Compound & Space group & Functional & Computed E$_{gap}$ [eV] \\
\hline
Cu$_2$TlAlSeS$_3$ & P1 & HSEsol & 1.19 \\
PdLiIn2 & Fm-3m & OFR2 & 0.00 \\